Calculated properties

When Bi substituting for Ir in Cs2IrF2Br4 [C2/m] (1 in 4) is calculated with vdW-DF2, the total spin magnetic moment of the cell is 4 μ_B and the largest local magnetic moment (spin contribution) is 0.818 μ_B.
When U substituting for Th in ThFeH6 [R-3m] (1 in 4) is calculated with r²SCAN+SOC (remark: doubtful: the moment doesn't fit the electron count, so bands are partly filled on this k-mesh), the total spin magnetic moment of the cell is 1.875 μ_B, the largest local magnetic moment (spin contribution) is 1.981 μ_B and the largest orbital moment magnitude on any atom is 1.535 μ_B.
When O<sub>i</sub><sup>0</sup> in hexagonal francium yttrium oxide (FrYO<sub>2</sub>) [P6<sub>3</sub>/mmc, No. 194] (supercell size: 32 atoms) is calculated with rVV10, the total spin magnetic moment of the cell is 1.995 μ_B and the largest local magnetic moment (spin contribution) is 0.788 μ_B.
We ran AM05 on Sb substituting for Ge in SrZrGe2O7 [C2] (1 in 6) and found that its total spin magnetic moment of the cell is 1 μ_B and its largest local magnetic moment (spin contribution) is 0.208 μ_B.